First-principles data

formula	symmetry	case	theory	remark	result
zinc-blende Ge0.5Si0.5	-	Er substituting for Ge, ordered model, charge +1, Er relaxed off the site, no free-carrier scattering, 1e20 defects/cm³	r²SCAN + T-matrix and Boltzmann transport	this method missed its lab check on dopants that give free carriers; the real, disordered material conducts heat much less well; sensitive to a small gap between the defect's levels	lattice thermal conductivity at 300 K (free paths limited by boundaries to 20 nm) 6.48 W/(m K); lattice thermal conductivity at 300 K (free paths limited by boundaries to 100 nm) 11.2 W/(m K); lattice thermal conductivity at 300 K (free paths limited by boundaries to 1000 nm) 16.2 W/(m K)
amorphous In-Ga mixed oxide with a molar In-to-Ga ratio of 1:5	-	Ga atom (neighbours O at 1.81, 1.87, 1.88 and 1.89 Å; nearest metal Ga at 2.95 Å; 4.23 Å from the defect) at an O vacancy holding one H (charge 0; as H on metal; the missing O was bonded to 3 Ga; nearest metals Ga at 1.8 Å, Ga at 2.1 Å, Ga at 2.1 Å, In at 3.2 Å and Ga at 3.4 Å)	HSE06 on r²SCAN geometries	not checked against measurements; a learned potential made the glass; it may ionize in a larger cell; this method's Ga and In couplings were 30 to 70% too small in two measured radicals; the isotropic part lacks core polarization; this form is never the stable one in HSE06	isotropic ⁶⁹Ga hyperfine coupling 87.0 MHz; principal ⁶⁹Ga hyperfine value (smallest in size) 85.0 MHz; principal ⁶⁹Ga hyperfine value (middle in size) 85.0 MHz; principal ⁶⁹Ga hyperfine value (largest in size) 92.0 MHz
interstitial F in amorphous InGaZnO4 (cooled at 3 K/ps)	-	mean over sites	HSE	a learned potential made the glass; not checked against measurements; a lower hop is often missed; one hop doesn't show how mobile it is	lowest single-hop barrier (charge -1, F moves to another place) 0.98 eV
non-crystalline In–Ga–Zn oxide with [In]:[Ga]:[Zn] = 1:4:1	-	Zn atom (bonded to 4 O; 3.80 Å from the defect) at an O vacancy holding two H (charge +2; as one H on metal and a hydroxyl; the missing O was bonded to 3 Ga; nearest metals Ga at 1.5 Å, Zn at 2.9 Å, Ga at 3.0 Å, Ga at 3.0 Å and Ga at 3.0 Å)	LAK on r²SCAN geometries	such values missed their lab check; a learned potential made the glass; includes a lasting rearrangement of the glass	quadrupole coupling C_Q of ⁶⁷Zn -21.0 MHz
amorphous In-Ga-Zn oxide (In:Ga:Zn = 1:1:2)	-	Zn atom (bonded to 3 O; to 4 O without the defect; 2.57 Å from the defect) at an O vacancy with one H 4.3 Å away (charge -1; as H on metal; the missing O was bonded to 2 In and 2 Zn; the metals nearest to the vacant site are In at 1.7 Å, Zn at 1.9 Å, Zn at 2.0 Å, Zn at 2.6 Å and Zn at 3.3 Å)	r²SCAN	such values missed their lab check; a learned potential made the glass; it may ionize in a larger cell; metals trap two of the electrons, and in HSE06 such forms are almost never as stable as charge +1; includes a lasting rearrangement of the glass	quadrupole coupling C_Q of ⁶⁷Zn 56.0 MHz; field-gradient asymmetry η 0.16
substitutional Hf on the Ru site in amorphous Ru50Ti50	-	mean over sites	PBEsol on r²SCAN geometries	the same calculation in r2SCAN missed its lab check; a learned potential made the glass; some hops end in hardly any well; only 2 sites gave a value; sites were chosen for an easy hop of the host's atom	activation energy of the vacancy hop relative to Ru's own (barrier difference less binding) -0.20 eV
gas-phase dissociation In(NMe2)3⁺ → In(NMe2)2 + NMe2⁺ (rearranged)	-	-	ωB97M-V//ωB97X-D3(BJ)	not checked against measurements	dissociation energy at 0 K 1.08 eV
ordered In0.25Al0.75P	P-43m	Sb substituting for Al, an ordered alloy	DD-RSH-CAM	-	emission width at 300 K (hole capture at charge +1) 0.32 eV
bilayer of α-In2Se3-type In2Te3 (fourfold side up) on α-In2Se3-type In2Te3 (fourfold side down) with its upper layer shifted 7/12 of the cell's long diagonal from AbBcA AbCcA stacking	-	sites lettered from the bottom, anions in capitals, AbBcA BcAaB is at 1/3	r²SCAN+rVV10	not checked against measurements; a layer's own planes slip at some shifts, so it may keep its form only by symmetry	energy relative to AbBcA BcAaB stacking 28.20 meV per unit cell; interlayer spacing between the facing atomic planes 3.381 Å
unsaturated bond on a Si atom bonded to three O atoms, close to the interface of SiO2 on Si0.75Ge0.25(110) strained to match Si	-	4.3 Å into the amorphous SiO2 from interface 2, total charge 0, reaction: Si-F + H2O → Si-OH + HF	r²SCAN+rVV10	one path at one site in one model; not checked against measurements	forward barrier 1.29 eV; reverse barrier 0.75 eV; reaction energy (final less initial state) 0.54 eV
(CH3)2NNH2* → CH3N(CH2)NH2* + H* on Mo(110) precovered with 4.5 N(CH3)2/nm²	-	1.12 nm² cell	RPBE//rev-vdW-DF2	the barrier may be too high, as the path starts above the reactants' lowest state; the layer rearranges into a higher form than its reference, and a lower one may exist	energy of the transition state relative to the gas-phase reactant 2.29 eV; energy of the transition state less that on the clean surface, both relative to the gas 2.27 eV
amorphous In-Zn mixed oxide with a molar In-to-Zn ratio of 5:1	-	O atom (bonded to 2 In and 1 Zn; 3.56 Å from the defect) at interstitial H (charge -1; as a hydroxyl; nearest metals Zn at 2.2 Å, In at 2.4 Å, In at 2.5 Å, In at 2.7 Å and In at 3.1 Å)	r²SCAN	not checked against measurements; a learned potential made the glass; the structure isn't a minimum in HSE06; it may ionize in a larger cell; metals trap two of the electrons, and in HSE06 such forms are almost never as stable as charge +1; includes a lasting rearrangement of the glass; without the cell's charged background, about 0.2 eV higher per unit of positive charge; with the core hole its sign may differ	initial-state O 1s binding-energy shift (relative to its element's mean in the defect-free film) -0.29 eV; initial-state O 1s binding-energy shift (relative to the same atom without the defect) -0.11 eV